Simulation summary

Calculations on SmBi2 in Cmcm with GGA-PBEsol yield a Hubbard-I f-to-conduction-band excitation energy of 6.2 eV.
With GGA-PBEsol, we obtain for Eu$_2$O$_3$ in R-3c, #167 a Hubbard-I f-to-conduction-band excitation energy of 7.5 eV.
With GGA-PBEsol, we obtain for Eu$_2$O$_2$Se in P-3m1, #164 a Hubbard-I f-to-conduction-band excitation energy of 7.9 eV.
Calculations on NaEuO2 in R-3m with GGA-PBEsol yield a Hubbard-I f-to-conduction-band excitation energy of 7.5 eV.